Crystal  Symmetry  System  Functional  Remark  Result
monoclinic hafnium(IV) oxide  P2_1/c  copper-calcium pair (Cu_i–Ca_Hf), charge +2, spin 1/2, about C1 symmetry, nucleus: Cu with 4 O at 1.80 to 1.83 Å, 1 Ca at 2.56 Å and 1 Hf at 2.60 Å, part of the defect, 3.86 Å from the atom with the most spin  DFT-HSE06  transition-metal guests' couplings missed their lab check  copper-63 hyperfine interaction along the principal axis of weakest coupling -1.69 MHz; intermediate-magnitude principal value of the ⁶³Cu hyperfine tensor -2.38 MHz; largest-magnitude principal value of the ⁶³Cu hyperfine tensor -2.73 MHz; core-shell contribution to the ⁶³Cu isotropic HFCC 0.39 MHz
4H-carborundum  P6_3mc  hydrogen-gallium pair (H_i–Ga_Si), 4H polytype, charge -1, spin 1/2, on the quasi-cubic site of Si, about Cs symmetry, nucleus: Si with 4 C at 1.87 to 1.91 Å and 1 H at 1.95 Å, 1.95 Å from the atom with the most spin, mean of 2 alike  DD-PBE0 on HSE06 geometries  this charge is never the stable one  atomic spin population (Voronoi partitioning) 0.015 electrons
amorphous oxide of In and Ga in the atomic ratio 3:1  -  In atom (bonded to 5 O; to 6 O without the defect; 3.01 Å from the defect) at interstitial H (charge -1; as H on metal; nearest metals In at 1.7 Å, In at 2.0 Å, In at 3.0 Å, In at 3.3 Å and In at 3.4 Å)  HSE06 on r2SCAN geometries  such values missed their lab check, which had only other elements; a learned potential made the glass; usually not the lowest form at this charge  C_Q(¹¹⁵In) -223 MHz
amorphous oxide of Ga and Zn in the atomic ratio 1:5  -  Ga atom (bonded to 4 O at 1.81 to 1.91 Å), defect-free, quenched sample 3  HSE06 on r2SCAN geometries  such values missed their lab check; a learned potential made the glass  nuclear quadrupole coupling constant C_Q of ⁷¹Ga 23.1 MHz
(0001) surface of β-Si3N4 bearing 6.0 NH2 and 6.0 NH per square nanometer  -  band of the antisymmetric N-H stretch of weakly hydrogen-bonded NH2 bonded to Si (5 modes per cell) at the reacting site before the step N-MoF5* + NH3 → N-MoF4(NH2)* + HF (earlier: MoF6 binds at N-H and loses F as HF; one surface proton had also moved), 1.5 nm² cell  DFT-PBEsol  such values missed their lab check in r2SCAN+rVV10  harmonic band position averaged over modes with intensities as weights 3513 cm⁻¹
CO* → C* + O* on mixed Al/Co-terminated CoAl(110) with 6.6 CO/nm² preadsorbed  -  0.91 nm² cell  rev-vdW-DF2  this method missed its lab check on clean surfaces' barriers; the layer rearranges into a higher form than its reference, and a lower one may exist; any barrier to entering the layer is left out  energy of the activated complex relative to the reactant in the gas phase 0.04 eV
amorphous In-Ga-Zn oxide (In:Ga:Zn = 1:4:1)  -  defect-free, quenched sample 7  LAK ΔSCF on r2SCAN geometries  such values missed their lab check; a learned potential made the glass  shift of the mean ΔBE (O 1s − In 3d) from its value in crystalline In2O3 0.28 eV; Δ(ΔBE) vs. crystalline β-Ga2O3 (mean O 1s BE minus mean Ga 2p BE) -0.18 eV; shift of the mean ΔBE (O 1s − Zn 2p) from its value in crystalline ZnO 0.00 eV
clean InAs(001)-β2(2×4)  -  reaction AsH2C(CH3)3(g) → AsHC(CH3)3* + H* (dissociative adsorption) at the two atoms of one dimer (bare As and bare As), the dimer is a top one, 2.96 nm² cell  rev-vdW-DF2//r2SCAN+rVV10  r2SCAN+rVV10 missed its lab check on barriers  saddle-point energy relative to the separated reactants 0.52 eV; reverse reaction barrier measured from an intermediate 1.27 eV
an intermediate of the gas-phase ligand exchange Rh(CH2CHCH2)3 + Zn(C2H5)2 → Rh(CH2CHCH2)2(C2H5) + Zn(CH2CHCH2)(C2H5)  -  singlet, with both the old and the new bonds, off the path  r2SCAN-D4//ωB97X-D3(BJ)  not checked against measurements  enthalpy relative to the separated reactants at 298 K -3.0 kJ mol⁻¹
one Sr atom on a substrate-free InSe single layer with an isolated Se vacancy in the uppermost Se plane  -  at the transition state for passing through  r2SCAN+rVV10  -  q_Bader(Sr) 1.37 e; Hirshfeld spin population of Sr, N↑ − N↓ 0.00 μ_B; total magnetization 0.0 μ_B; shortest Sr-Se distance 3.02 Å; shortest Sr-In distance 3.07 Å; distortion energy of the sheet 4.27 eV
the reaction Rh(EtCp)(CO)2* → Rh(EtCp)(CO)* + CO* on Rh(111) precovered with 10.2 O per nm²  -  1.57 nm² cell  harmonic transition-state theory on r2SCAN+rVV10//rev-vdW-DF2  the same calculation in rev-vdW-DF2 missed its lab check on clean surfaces' barriers; the slab's lower magnetic state isn't used; may be too fast, as any rise to the separated fragments isn't counted  log10 of the forward rate coefficient in s⁻¹ at 200 °C 10.4; log10 of the forward rate coefficient in s⁻¹ at 300 °C 10.8; log10 of the forward rate coefficient in s⁻¹ at 400 °C 11.0; common logarithm of the reaction probability per surface collision from the gas phase at 300 °C, layer blocking not included 0.0
amorphous In-Ga oxide (In:Ga = 1:5)  -  Ga atom (bonded to 4 O; 3.36 Å from the defect) at an O vacancy (charge 0; the missing O was bonded to 3 Ga; nearest metals Ga at 1.4 Å, Ga at 1.6 Å, Ga at 2.8 Å, Ga at 3.2 Å and Ga at 3.4 Å)  DFT-r2SCAN  not checked against measurements; a learned potential made the glass; with the core hole its sign may differ  Ga 1s XPS binding energy shift (initial-state approximation) referenced to the mean of all Ga sites in the defect-free film 0.11 eV; Ga 1s binding energy shift in the initial-state approximation, relative to the same atom without the defect 0.05 eV
ZnSnO3 glass  -  reaction Zn-O + HF → Zn-F + H-O of one molecule with one Zn-O bond, at one 2.07 Å bond picked for a low transition state, with the attacked Zn bonded to 4 O, and the leaving O to 3 Zn and 1 Sn at angles of 97°, 111° and 125° to the bond  rev-vdW-DF2 on r2SCAN+rVV10 geometries  the same calculation in r2SCAN+rVV10 missed its lab check on reaction energies; a learned potential made the glass; other bonds change too; the search is unsure in glasses with a metal; the molecule falls apart with no barrier; includes a lasting rearrangement of the glass  energy of the product minus that of the free molecule plus the empty glass -0.31 eV
monoclinic ZrO2  P21/c  Cr on Zr's site, charge +1, spin 1/2, about C1 symmetry, nucleus: O with 1 Cr at 1.62 Å and 2 Zr at 2.43 to 2.58 Å, 1.62 Å from the atom with the most spin  DFT-HSE06  -  ¹⁷O isotropic hyperfine coupling constant 14.4 MHz; anisotropic ¹⁷O hyperfine coupling constant b (A∥ = a + 2b) -8.09 MHz; quadrupolar coupling constant χ of oxygen-17 1.04 MHz; quadrupole asymmetry parameter 0.87; atomic spin population (Voronoi partitioning) -0.167 electrons; s-projected spin magnetization within the atom's PAW sphere -0.003 electrons
Al3Zr  I4/mmm  interstitial O next to a vacancy of Al, vacancy on the 4d Al site, D023 structure  RPBE  not checked against measurements  formation energy relative to the most stable O site in the extreme Al-rich limit, where a native defect has zero formation energy 2.69 eV; formation energy relative to the most stable O site in the extreme Zr-rich limit, where a native defect has zero formation energy 1.11 eV; defect formation energy relative to the lowest-energy O site, with chemical potentials halfway between their extremes 1.52 eV
the aqueous conversion of [Fe(C3H2O4)(OH)(H2O)2]⁻ (trigonal bipyramidal, quintet, ligand bound by 2 carboxyl O) to [Fe(C3H2O4)(OH)(H2O)3]⁻ (trigonal bipyramidal, quintet, ligand bound by 1 carboxyl O)  -  balanced by liquid water; ligand, in any protonation state: malonate  LC-ωPBE-D3(BJ)/SMD//B3LYP-D4 with no outer waters  not checked against measurements  ΔG⦵ at 25 °C 34.2 kJ mol⁻¹
Au (gold)  Fm-3m  suspended (111)-oriented film, 1.19 nm in thickness,, 5 atomic layers, with 6.8 F atoms/nm² adsorbed in an ordered layer on the top face, 300 K, current along [10-1]  DFT-r2SCAN  not checked against measurements  Sharvin conductance per unit width with E_F shifted by -0.2 eV 9.40 G₀/nm; Sharvin conductance per unit width with E_F shifted by -0.1 eV 9.69 G₀/nm; Sharvin conductance per unit width with E_F shifted by +0.1 eV 10.3 G₀/nm; Sharvin conductance per unit width with E_F shifted by +0.2 eV 10.1 G₀/nm
amorphous Al2O3 with an areal fluorine density of 7.2 atoms/nm²  -  etch step HCl(g) → Cl (on 1 Al) + H (on 1 O), with the surface's O-Al and O-Al parted (HCl splitting its H-Cl bond, starting over Al and O), 1.11 nm² cell  HSE06-D3(BJ)//r2SCAN+rVV10  not checked against measurements; one patch of a glass that a learned potential made; other bonds change too; the surface is metastable, as it has a lower form  reaction energy of the same dissociation, from separated reactants to the lowest product found (bonding may differ from the equation) -1.52 eV
rutile tin(IV) oxide  P4_2/mnm  substitutional palladium impurity at the tin site, net spin 1 μB at charge +1 and 0 μB at charge 0  HISS  this method missed its lab check  ε(+/0) − E_v 0.82 eV; E_c − ε(+/0) 3.23 eV
first intermediate in the aqueous cleavage of the Si-O bond of Si-OH at a corner of the cube Si8O12, whose other corners bear H (a cluster model of SiO2) by H3PO4  -  3 further explicit waters, etchant at 1 mol/L, associative path; at this point: adduct  B3LYP-D4/C-PCM  -  Si–O distance to the leaving group 1.676 Å
pristine AlN(10-10)  -  surface Al atom (bonded to 3 N, and to O of the adsorbate; level with the adsorbate-free surface's top heavy atom) beside intact adsorbed N2O, coverage 1.08 per nm²  PBEsol ΔSCF on r2SCAN+rVV10 geometries  its lab check passed, but had no case like this  ΔE_B(Al 2p3/2) relative to the substrate line 0.67 eV
PtCoO2 (platinum cobaltate)  R-3m  delafossite structure, in shear on (0001) along [0-110], other stresses relaxed  DFT-r2SCAN  run without spin, though a magnetic state lies lower at the highest stress  τ_true(γ = 21%) 20.4 GPa; τ_true(γ = 24.5%) 24.5 GPa; τ_true(γ = 28%) 28.7 GPa; τ_true(γ = 31.5%) 32.6 GPa; τ_true(γ = 35%) 35.5 GPa; τ_true(γ = 38.5%) 34.6 GPa
Ru(CH2CHCHCH2)(PhEt) adsorbed on Ru(10-15) precovered with 5.9 NH per nm²  -  1.69 nm² cell, PhEt: ethylbenzene  rev-vdW-DF2  the layer rearranges into a higher form than its reference, and a lower one may exist; the search may have missed a lower arrangement of the layer  shortest Ru-Ru bond length at the adsorbate/surface interface 2.54 Å; shortest adsorbate-to-substrate C–Ru bond distance 2.17 Å; longest C-C bond length in the adsorbate 1.54 Å; largest Ru-C bond length inside the adsorbate 2.47 Å
(101) face of α-cristobalite (SiO2) bearing 4.9 single silanols (≡Si–OH) per square nanometre  -  reaction O-H* + AlBr3 → O-AlBr2* + HBr (first ligand exchange), 1.63 nm² cell  HSE06-D3(BJ)//r2SCAN+rVV10 with a ωB97M-V cluster correction  r2SCAN+rVV10 missed its lab check on barriers; a lower path may exist  E_act from the largest minimum-to-saddle rise 0.69 eV; relative energy of the TS (separated reactants = 0) -1.11 eV; reverse barrier, largest rise from a minimum to a saddle 0.60 eV